w-boron nitride (space group P63mc), C replacing N (C(N)), -0.75% biaxial strain in the (0001) plane, 1/18 doping by PBEsol → substitutional energy 4.68 eV
cubic SrPd3O4 (space group Pm-3n), N replacing O (N(O)), 1-in-16 replacement by r2SCAN → substitutional energy 3.22 eV
orthorhombic TiW (space group Cmmm), Mn replacing Ti (Mn(Ti)), 1-in-16 replacement by PBEsol → substitutional energy -0.27 eV
strontiofluorite (strontium fluoride), In replacing Sr (In(Sr)), 1-in-8 replacement by PBEsol → substitutional energy 6.22 eV
trigonal CuZnO2 (space group P3m1), F replacing O (F(O)) (site 2 of 6), 1-in-18 replacement by LDA (remark: doubtful: it includes the strain energy of another functional's geometry) → substitutional energy -1.13 eV
monoclinic Sb4AsPS4 (space group Cm), Cl replacing S (Cl(S)) (site 4 of 4), 1-in-12 replacement by SevenNet-l3i5+D3(BJ) (machine-learned potential) → substitutional energy -0.47 eV
CaCl2-type CaBr2 (space group Pnnm), Se substituting for Br, 1 in 16 by LDA (remark: doubtful: it includes the strain energy of another functional's geometry) → substitutional energy 2.95 eV
cubic Ti6Pt7Al16 (space group Fm-3m), Sn replacing Al (Sn(Al)) (12-fold site), 1-in-16 replacement by PBE → substitutional energy 1.67 eV
B20 cobalt monosilicide, Pt replacing Co (Pt(Co)), 1-in-16 replacement by LDA (remark: doubtful: it includes the strain energy of another functional's geometry) → substitutional energy 0.84 eV
monoclinic In3GaAl3As7 (space group Cm), S replacing As (S(As)) (site 3 of 7), 1-in-21 replacement by PBE+D3(BJ) (remark: doubtful: it includes the strain energy of another functional's geometry) → substitutional energy -0.18 eV
monoclinic BiIn2SbTe6 (space group Cm), Pb replacing In (Pb(In)) (site 2 of 2), 1-in-6 replacement by PBEsol+D3(BJ) (remark: doubtful: it includes the strain energy of another functional's geometry) → substitutional energy 0.28 eV
tetragonal NbO2 (niobium dioxide) (space group I41/a), Sb replacing Nb (Sb(Nb)), 1-in-8 replacement by PBE (remark: doubtful: it includes the strain energy of another functional's geometry) → substitutional energy 4.68 eV
monoclinic GaAl2N3 (space group Pm), Ti replacing Ga (Ti(Ga)) (site 1 of 2), 1-in-4 replacement by MACE-MPA-0 (machine-learned potential) → substitutional energy -1.55 eV
Sn4S7Se (space group Pm), Sb substituting for Sn (site 4 of 4), 1 in 8 by revPBE+D3(BJ) (remark: doubtful: it includes the strain energy of another functional's geometry) → substitutional energy 1.06 eV
rhombohedral ordered Cd0.5Zn0.5SnO3 (space group R3), Al replacing Zn (Al(Zn)), 1-in-4 replacement by MACE-MPA-0 (machine-learned potential) → substitutional energy -3.04 eV
hexagonal ordered Ta0.25Nb0.75N (space group P-6m2), S replacing N (S(N)) (next to 6 Nb), 1-in-16 replacement by PBEsol → substitutional energy 2.29 eV
trigonal VSe2 (vanadium diselenide) (space group P-3m1), As replacing Se (As(Se)), +1.5% biaxial strain in the (0001) plane, 1/16 doping by PBE+D3(BJ) → substitutional energy 0.96 eV
tetragonal ordered Ge0.25Si0.75 (space group P-4m2), P replacing Si (P(Si)) (next to 4 Si), 1-in-24 replacement by PET-OMat-S (machine-learned potential) → substitutional energy 0.10 eV
orthorhombic ordered Ge0.5Si0.5O2 (space group Cmmm), F replacing O (F(O)) (next to 2 Ge and 1 Si), 1-in-16 replacement by PBE+D3(BJ) (remark: doubtful: it includes the strain energy of another functional's geometry) → substitutional energy 2.21 eV
In2PN (space group P3m1), Zn substituting for In (next to 3 N and 1 P), 1 in 18 by PBE → substitutional energy 0.61 eV
tetragonal BaCd11 (space group I41/amd), In replacing Cd (In(Cd)) (site 2 of 3), 1-in-22 replacement by vdW-DF-cx (remark: doubtful: it includes the strain energy of another functional's geometry) → substitutional energy 0.19 eV
α-Ga4GeO8, Al replacing Ga (Al(Ga)) (6-fold site), 1-in-8 replacement by PET-OMAD-S (machine-learned potential) → substitutional energy -2.91 eV
Mo4S3Te5 (space group Cm), Se substituting for S (site 3 of 3), 1 in 6 by MACE-MPA-0 (machine-learned potential) (remark: doubtful: it includes the strain energy of another functional's geometry) → substitutional energy 0.14 eV
hexagonal NbW3S8 (space group P-6m2), Sb replacing S (Sb(S)) (site 3 of 4), 1-in-24 replacement by SevenNet-l3i5 (machine-learned potential) (remark: doubtful: it includes the strain energy of another functional's geometry) → substitutional energy 2.02 eV
cubic ordered Sn0.5Ge0.5 (space group F-43m), Sb replacing Sn (Sb(Sn)), 1-in-16 replacement by SevenNet-l3i5 (machine-learned potential) → substitutional energy 0.51 eV
trigonal ReMoS2Te2 (space group P3m1), Sb replacing Te (Sb(Te)) (next to 3 Re), 1-in-8 replacement by LDA (remark: doubtful: it includes the strain energy of another functional's geometry) → substitutional energy -0.27 eV
orthorhombic Cd2SbTaAs4 (space group Pmm2), Se replacing As (Se(As)) (next to 2 Cd and 2 Sb), 1-in-16 replacement by rev-vdW-DF2 (remark: doubtful: it includes the strain energy of another functional's geometry) → substitutional energy -0.50 eV
trigonal BeBr2 (beryllium bromide) (space group P3121), B replacing Be (B(Be)), 1-in-9 replacement by PBE → substitutional energy 4.32 eV
rhombohedral Ca2Mg3Si (space group R-3m), Sb replacing Si (Sb(Si)), 1-in-4 replacement by SevenNet-0 (machine-learned potential) → substitutional energy -1.26 eV
CuPt-ordered In0.5Ga0.5Sb (space group R3m), Sn replacing In (Sn(In)), 1-in-7 replacement by PET-MAD-S 1.6 (machine-learned potential) → substitutional energy 0.50 eV
monoclinic PdSeS (space group P21/c), N replacing S (N(S)), 1-in-8 replacement by PBE (remark: doubtful: it includes the strain energy of another functional's geometry) → substitutional energy 2.21 eV
Ga2AsSb (space group P3m1), Te substituting for Sb, 1 in 9 by PBEsol (remark: doubtful) → substitutional energy -0.01 eV